Calculated properties

At the transition-state theory on optB88-vdW//r2SCAN+rVV10 (no better than guessing on published processes) level, the initial uptake of bis(ethylbenzene)molybdenum after the inhibitor butanal (100 Pa; a layer with a one-molecule gap in each cell wherever it stays) on bare W(110) versus amorphous Si3N4 with 4.3 NH2 and 4.3 NH per nm² (precursor at 10 Pa) (remark: r2SCAN+rVV10 missed its lab check on sticking probabilities; first steps on ideal surfaces, not a film's selectivity; one patch of a glass that a learned potential made; the slab has a lower form; this approach missed its lab check on selectivity; uptake on Si3N4 is rough; uptake on W(110) may be too high) shows a log10 of the W(110)/Si₃N₄ uptake rate ratio at 150 °C of 14.7, a log10 of the W(110)/Si₃N₄ uptake rate ratio at 250 °C of 13.1 and a log10 of the W(110)/Si₃N₄ uptake rate ratio at 350 °C of 11.4.